Computed values

## a Si vacancy near the interface of SiO2 on Si0.75Ge0.25(110) strained to Si, 6.5 Å into the Si0.75Ge0.25 from interface 2, at a site bonded to 2 Ge + 2 Si, Fermi level at the VBM of Si0.75Ge0.25, against Si
DFT-r2SCAN results
remark: one site in one model; a nearby site is lower; a lower state of another sort isn't counted; not checked against measurements
E_f (q = -2): 4.28 eV

## the reaction SiH3CH3* → SiH2CH3* + H* on Co/Si-terminated CoSi(100) precovered with 1.9 (Cp) per nm², 1.56 nm² cell
optB88-vdW//rev-vdW-DF2 results
remark: the same calculation in rev-vdW-DF2 missed its lab check on clean surfaces' barriers
reverse barrier referenced to the products adsorbed separately: 0.47 eV
transition-state energy referenced to the vapor-phase reactant: -0.96 eV

## non-crystalline In-Zn oxide of metal composition In:Zn = 1:1, Zn atom (bonded to 4 O; 3.88 Å from the defect) at interstitial H (charge -1; as H on metal; nearest metals Zn at 1.6 Å, In at 2.0 Å, In at 2.7 Å, Zn at 2.7 Å and Zn at 2.8 Å)
DFT-r2SCAN results
remark: such values missed their lab check; a learned potential made the glass; usually not the lowest form at this charge; includes a lasting rearrangement of the glass
⁶⁷Zn quadrupole coupling C_Q (eQV_zz/h): 26.4 MHz
EFG asymmetry parameter η: 0.21

## bare W(110), band of the C-O stretch of O bonded to C and W (mixed with the antisymmetric deformation of CH3 bonded to C; the higher in wavenumber of 2 such; one mode per cell) at the reacting site after the step Ru(dmbd)(CO)3 → Ru(dmbd)(CO)2* + CO* (dmbd = 2,3-dimethylbutadiene), 1.1 nm² cell
r²SCAN+rVV10 results
remark: not checked against measurements; the product may have lower forms
infrared band strength per cell for out-of-plane polarisation: 12 km/mol

## first transition structure for hydrolytic Si–N bond scission aided by H3PO4 in Si(NH2)3-NHBH2 (a molecular model of SiBN) in aqueous medium, 3 further explicit waters, etchant at 1 mol/L, associative path; at this point: Si-O forms
B3LYP-D4/C-PCM results
Si(central)–N(leaving) bond length: 1.721 Å
imaginary frequency magnitude: 38 cm^-1
Si···O distance for the bond being formed: 3.209 Å
angle of the bond being formed to the leaving-group bond: 84 °

## reaction NH3* + Br* → NH2* + HBr* on the Hf/N-terminated HfN(100) surface
optB88-vdW//rev-vdW-DF2 results
remark: the same calculation in rev-vdW-DF2 missed its lab check; freeing the products takes more than this barrier; only an estimate, as no saddle converged; a reactant or product has no intact minimum
activation energy Ea (reference: reactants adsorbed separately): 2.14 eV

## 2-atom molybdenum nucleus on the surface of monolayer MoTe2, unreacted with the surface
r²SCAN+rVV10 results
remark: this method missed its lab check; the cluster lies on the sheet's other side; rests on an intact structure that is metastable against reacting with the surface
ΔE(upright or heaped − flat-lying): -0.32 eV

## GaP (F-43m) at a substitutional Sn doping level of 7.7×10²⁰ cm⁻³ (Ga-site dopant fraction x = 3.12%), periodic dopants in the neutral charge state, lattice vectors of the r2SCAN-relaxed undoped host, spin-orbit effects omitted
DFT-r2SCAN results
remark: not checked against measurements
valence-band shift ΔEv relative to the undoped crystal, aligned at the host cores: -0.038 eV
VBM spectral weight: 100 %
projection of the VBM state onto Sn: 0.7 %
CBM shift upon doping, with host-core alignment: -0.078 eV
unfolded spectral weight of the conduction band minimum: 96 %
Sn character at the bottom of the conduction band: 6.6 %

## amorphous In-Ga oxide (In:Ga = 1:1), Ga atom (bonded to 4 O at 1.84 to 1.87 Å), defect-free, quenched sample 7
HSE06 on r²SCAN geometries results
remark: such values missed their lab check; a learned potential made the glass; the sign means little, as η is near 1
⁷¹Ga NMR quadrupolar coupling parameter C_Q: 8.1 MHz

## low-cristobalite SiO2 (101) facet terminated by single silanols at 4.9/nm², W atom (in C2H5Cl3W; bonded to C and 3 Cl, and to O of the surface) of the adsorbed product of the step O-WCl4* + BEt3 → O-WEtCl3* + BEt2Cl (earlier: WCl5 binds at O-H and loses Cl as HCl), surface coverage 0.61 nm⁻²
r²SCAN+rVV10 results
remark: the product may have lower forms
bond distance R(W–C): 2.09 Å
shortest W–Cl bond length: 2.28 Å
d_max(W–Cl): 2.36 Å
W–O bond length to the surface: 1.84 Å
height above the topmost non-hydrogen atom of the adsorbate-free surface: 1.4 Å

## gaseous CoCp(vtms), name: (cyclopentadienyl)(vinyltrimethylsilane)cobalt
ωB97M-V//ωB97X-D3(BJ) results
remark: a ground state's spin is unsure
ΔE_relax (cation, neutral geometry → cation geometry): -0.69 eV

## GaN(0001) with 75 % F coverage relative to top-layer Ga, ligand transfer F* + SiCl4 → Cl* + SiFCl3, which hands Cl to a top Ga atom (originally bonded to 3 N and 3 F), A = 1.40 nm² per surface cell
r²SCAN+rVV10 results
remark: not checked against measurements; other bonds change too; the polar slab has an unscreened field
overall reaction energy, separated reactants to separated products: -0.83 eV
energy of reaction from the isolated reactants to the adsorbed products, without desorption: -1.81 eV
E_des(product): 0.98 eV

## ZrSi2 (zirconium disilicide) in Cmcm, Pd-for-Si substitution (PdSi), most stable of the symmetry-inequivalent sites, chemical-potential limits from the pure elements or the onset of spontaneous vacancies, other compounds neglected
RPBE on r²SCAN geometries results
remark: not checked against measurements
defect formation energy of dissolved Pd, Zr-rich chemical potentials, bulk Pd reference: -1.44 eV
defect formation energy of dissolved Pd, Si-rich chemical potentials, bulk Pd reference: -0.61 eV

## alpha-aluminum(III) oxide in R-3c, C-Zr pair (CAl–ZrAl), most favourable atomic arrangement for each defect charge
DFT-r2SCAN results
remark: not checked against measurements
P_min (q = +2, EF at VBM), lowest principal value of the elastic dipole tensor Pij (P > 0 for expansion): 14.4 eV
P2 (principal elastic dipole components ordered P1 ≤ P2 ≤ P3, positive = expansive), q = +2, EF = E_VBM: 14.4 eV
largest elastic dipole eigenvalue at charge +2, Fermi energy at the valence-band maximum (positive if the lattice expands): 36.3 eV

## a free-standing (001) film of 6 cation layers cut from monoclinic (P21/c) ZrO2, 2×1 cell, bare, doped with 1 Ti for Zr per 54 Å² cell, dopants in the second cation layer
r²SCAN+rVV10 results
remark: this method missed its lab check
segregation energy, E(Ti at this site) − E(Ti at film center): -0.220 eV per Ti

## β-Ga2O3 in C2/m, vacancy of Ga next to interstitial H, on the Ga site with 4 O neighbours at a mean 1.84 Å, net spin 2 μB at charge +2 and 1 μB at charge +1
HISS + one-dimensional multiphonon theory with HSE06 coupling results
remark: the same atoms are lower as another defect; the carrier changes its orbital on the way; one vibration describes it poorly; other routes probably dominate; such values missed their lab check badly, and real capture can be far faster
σn(T = 300 K) for direct multiphonon capture of an electron at a defect of charge +2: 2.8e-17 cm²